Computed values

Within r²SCAN with HSE06 band edges, a F vacancy (VF) in Ba$_{2}$InO$_{3}$F (#129) (growth conditions giving the lowest defect formation energy) (remark: further charges may be stable) is found to have a defect formation energy E^f for a mid-gap Fermi level of 0.14 eV. An O vacancy (VO) in BaMoO$_{4}$ (barium molybdate(VI)) (#11) (Wyckoff position 2e (0.8, 0.25, 0.79), at the chemical potential limit most favorable to the defect) was studied in r²SCAN with HSE06 band edges (remark: further charges may be stable), where its defect formation energy E^f for a mid-gap Fermi level equals 0.05 eV. N on S's site in Pt2SnS6 (C2/m) (site 4i at 0.33 0 0.9, in the growth that favours it most) was studied in r²SCAN+rVV10 with HSE06 band edges, where its defect formation energy E^f for a mid-gap Fermi level equals 3.44 eV. A H interstitial defect (H$_{i}$) in Sc$_{3}$Ga$_{5}$O$_{12}$ (#230) (growth conditions giving the lowest defect formation energy) was studied in r²SCAN with HSE06 band edges, where its defect formation energy E^f for a mid-gap Fermi level equals 0.84 eV. Within r²SCAN+rVV10 with HSE06 band edges, Te on Sb's site in GeSb4S7 (P21/m) (site 2e at 0.42 0.25 0.88, in the growth that favours it most) is found to have a defect formation energy E^f for a mid-gap Fermi level of 1.30 eV. Within r²SCAN+rVV10 with HSE06 band edges, a substitutional Sn impurity at the Sb site (SnSb) in ordered Sb$_{2}$Se$_{1.5}$S$_{1.5}$ (#26) (2b position, fractional coordinates 0.5, 0.42, 0.94, optimal growth conditions for forming the defect) (remark: further charges may be stable) is found to have a defect formation energy E^f for a mid-gap Fermi level of 0.35 eV. A substitutional F impurity at the O site (FO) in Sr$_{2}$Al$_{6}$O$_{11}$ (#58) (8h position, fractional coordinates 0.18, 0.55, 0.16, optimal growth conditions for forming this defect) was studied in r²SCAN with HSE06 band edges (remark: further charges may be stable), where its defect formation energy E^f for a mid-gap Fermi level equals -0.21 eV. A Sr-on-Ca antisite defect (SrCa) in ordered Sr$_{0.5}$Ca$_{0.5}$F$_{2}$ (#166) (growth conditions giving the lowest defect formation energy) was studied in r²SCAN with HSE06 band edges, where its defect formation energy E^f for a mid-gap Fermi level equals 0.01 eV. Interstitial H in 2H-MoSeS (P63mc) (in the growth that favours it most) was studied in r²SCAN+rVV10 with HSE06 band edges, where its defect formation energy E^f for a mid-gap Fermi level equals 1.90 eV. A substitutional B impurity at the Si site (BSi) in NaSi (sodium monosilicide) (#15) (at (0.1, 0.46, 0.86), Wyckoff 8f, defect E$_{form}$ minimized over allowed chemical potentials) was studied in r²SCAN with HSE06 band edges, where its defect formation energy E^f for a mid-gap Fermi level equals 1.84 eV. Within r²SCAN with HSE06 band edges, a substitutional Al impurity at the Zn site (AlZn) in AgZn$_{2}$InS$_{4}$ (#121) (growth conditions giving the lowest defect formation energy) is found to have a defect formation energy E^f for a mid-gap Fermi level of 0.11 eV. Within r²SCAN with HSE06 band edges, a substitutional Sc impurity at the Mg site (ScMg) in MgCN$_{2}$ (magnesium carbodiimide) (#166) (growth conditions giving the lowest defect formation energy) (remark: further charges may be stable) is found to have a defect formation energy E^f for a mid-gap Fermi level of 1.52 eV.